First-principles data

wurtzite GaN, Be_i–As_N pair, charge +2, Cs symmetry, local vibrational mode: the 5th highest of 7, in a phonon gap | r²SCAN | proportion of the vibrational mode's kinetic energy carried by an N neighbour 1.71 Å away from the Be of the defect (greater share of 2 such neighbours) 0.33 | KE(N)/KE(mode) for N at 1.71 Å from defect Be (lower ratio of 2 such atoms) 0.31 | proportion of the vibrational mode's kinetic energy localised on the beryllium of the defect 0.16 | mode KE fraction on one Ga (2.31 Å from defect Be) 0.04 | mode KE fraction on one Ga (2.32 Å from defect Be) 0.04